We ran HSE06 + spin-orbit coupling on holes in CdIn2SiAs4 (I-42m) and found that its Seebeck coefficient α for a doping density of 1e+18/cm³ at 900 K is 641 μV/K, its Seebeck coefficient α for a doping density of 1e+19/cm³ at 900 K is 460 μV/K, its Seebeck coefficient α for a doping density of 1e+20/cm³ at 900 K is 271 μV/K and its Seebeck coefficient α for a doping density of 1e+21/cm³ at 900 K is 119 μV/K.

We ran r2SCAN+U + spin-orbit coupling on holes in BaNiF6 (R-3m) and found that its Seebeck coefficient α for a doping density of 1e+18/cm³ at 900 K is 854 μV/K, its Seebeck coefficient α for a doping density of 1e+19/cm³ at 900 K is 655 μV/K, its Seebeck coefficient α for a doping density of 1e+20/cm³ at 900 K is 457 μV/K and its Seebeck coefficient α for a doping density of 1e+21/cm³ at 900 K is 264 μV/K.